Simulation summary

At the B3LYP-D4/C-PCM with no outer waters level, [TeO(C2H5NO2)(OH)2] (solvent: water) (seesaw, singlet, ligand bound by 1 carboxyl O, protonated at amine N; ligand, in any protonation state: glycinate) shows a bond length from Te to the ligand's carboxyl O of 2.478 Å, a bond length from Te to oxo of 1.857 Å, a shortest bond length from Te to hydroxide of 1.989 Å and a longest bond length from Te to hydroxide of 1.998 Å.